Within r2SCAN with HSE06's shift, amorphous silicon-tellurium (41 at.% Si and 59 at.% Te) (remark: a learned potential made the glass) is found to have a refractive index at 1550 nm of 3.051.
amorphous Si22Ge15Se39Te24 was studied in r2SCAN with HSE06's shift (remark: a learned potential made the glass), where its refractive index at 1550 nm equals 2.653.